Simulation summary

ErNiAl4Ge2 [R-3m], (0001) surface, spin-unpolarized by LDA -> vacuum work function 2.8 eV
Pd5Au4Sn [P4/m], (100) surface by r2SCAN -> vacuum work function 4.8 eV
B20-type MnGe, (110) surface by r2SCAN -> vacuum work function 4.7 eV
ordered NiGe0.75Si0.25 [P21/m], (103) surface, spin-unpolarized by r²SCAN+rVV10 -> vacuum work function 4.8 eV
Ti3Sb [Cmme], (101) surface by r2SCAN -> vacuum work function 3.9 eV
Ti5PbC4 [P63/mmc], (0001) surface by r2SCAN -> vacuum work function 4.7 eV
Zr6RuO [P-1], (121) surface by r2SCAN -> vacuum work function 3.9 eV
La2Re2O [Fd-3m], (100) surface by r2SCAN -> vacuum work function 3.4 eV
bcc Na, (110) surface by r2SCAN -> vacuum work function 2.9 eV [experiment: Na (bcc, Im-3m): work function 2.75 eV]
Mn2Co8Ir10B [P-6m2], (0001) surface by r2SCAN -> vacuum work function 5.1 eV
AcAl3 [P63/mmc], (10-10) surface by r2SCAN -> vacuum work function 2.6 eV
Ag3AlO4 [P-43n], (110) surface by r2SCAN -> vacuum work function 6.1 eV
Ca2Ir [Fm-3m], (211) surface by r²SCAN+rVV10 -> vacuum work function 3.0 eV
Heusler Co2NbAl [Fm-3m], (331) surface by r2SCAN -> vacuum work function 4.4 eV
Sc3Ti2Ge3 [Pnma], (021) surface by r2SCAN -> vacuum work function 3.6 eV
Ti2GeSeS4 [P21/m], (10-2) surface by r2SCAN -> vacuum work function 5.1 eV
NiZr2N2Se2 [R-3m], (0001) surface by r2SCAN -> vacuum work function 4.9 eV
La3BC2O [Cmcm], (201) surface by r2SCAN -> vacuum work function 2.0 eV
Th3Pt4 [R-3], (14-50) surface by r2SCAN -> vacuum work function 3.3 eV
Zr2Ge [I4/mcm], (312) surface by r2SCAN -> vacuum work function 3.8 eV
MgMnAl2 [P4/nmm], (001) surface by r2SCAN -> vacuum work function 3.9 eV
Ni2Pt2H [R-3m], (0001) surface by r2SCAN -> vacuum work function 5.3 eV
Nb3GaSi5 [Cmcm], (010) surface by r2SCAN -> vacuum work function 4.5 eV
Hf2ZrTi2Os5Ir5Al5 [P4mm], (110) surface by r2SCAN -> vacuum work function 4.8 eV
Pt2Ge [P-3], (11-21) surface by r2SCAN -> vacuum work function 5.0 eV
Sr [Fm-3m], (100) surface by r²SCAN+rVV10 -> vacuum work function 2.6 eV [experiment: Sr (Fm-3m): work function 2.6 eV (value at 0 K)]
Y3Bi2O [P4/nmm], (111) surface by r2SCAN -> vacuum work function 3.4 eV
half-Heusler HfRuSb, (110) surface by r2SCAN -> vacuum work function 4.1 eV
D022 HfAl3, (112) surface by r2SCAN -> vacuum work function 4.1 eV
Cu3Se2S [Cmcm], (010) surface by r2SCAN -> vacuum work function 5.1 eV
W4CoB4 [C2/m], (11-2) surface, spin-unpolarized by r2SCAN -> vacuum work function 4.9 eV
ZrP2 [Pnma], (210) surface by r2SCAN -> vacuum work function 4.1 eV